* Ni9SnTi2 (space group R-3m, no. 166): DFT (r2SCAN) magnetic moment 0.0 μB/atom
* Li2NdSb2 (space group P4/nmm, no. 129): DFT (r2SCAN) (remark: 4f moments left out) magnetic moment 0.0 μB/atom
* B4CoCr2Ir2 (space group Cmmm, no. 65): DFT (r2SCAN) magnetic moment 0.0 μB/atom
* ScPtAl2 (space group Cmcm): DFT (r2SCAN) magnetic moment 0.0 μB/atom
* CaH2O2 (space group C2/c, no. 15): hybrid DFT (HSE06) magnetic moment 0.0 μB/atom
* In2SnTe (space group I-42d, no. 122): HSE06+D3 magnetic moment 0.0 μB/atom
* Y2ZnSnBi (space group P63/mmc): DFT (r2SCAN) magnetic moment 0.0 μB/atom
* RuTeSe (space group P213): DFT (r2SCAN) magnetic moment 0.0 μB/atom
* N3SmThZn (space group R3m, no. 160): DFT (r2SCAN) (remark: 4f moments left out) magnetic moment 0.0 μB/atom
* In4KPt3 (space group P4/mmm, no. 123): DFT (r2SCAN) magnetic moment 0.0 μB/atom
* CdNa2O2 (space group P2_1/c, no. 14): DFT (r2SCAN) magnetic moment 0.0 μB/atom
* F8IrPd (space group P42_12, no. 90): DFT (PBE) magnetic moment 0.0 μB/atom
* BiFeO3 (space group Pcca, no. 54): r²SCAN+U magnetic moment 0.0 μB/atom [lab value: BiFeO3 (perovskite): saturation moment per atom 0.01 μB (in a saturating field, 5 K, weak ferromagnetism of canted antiferromagnet, epitaxial film, SQUID magnetometry)]
* LaB3O6 (space group C2): hybrid DFT (HSE06) magnetic moment 0.0 μB/atom
* Cl3IN3Zr3 (space group P-1, no. 2): r²SCAN+rVV10 magnetic moment 0.0 μB/atom
* NiPd2Be3 (space group P4/mmm): DFT (r2SCAN) magnetic moment 0.0 μB/atom